We ran rVV10 on Hf2S2SeTe (space group Pm) (Pm order with 40% unlike pairs) (remark: doubtful: a label or description may not fit the structure that was computed) and found that its total energy with respect to the Pm configuration with 60% unlike-atom pairs is -7.429 meV per atom.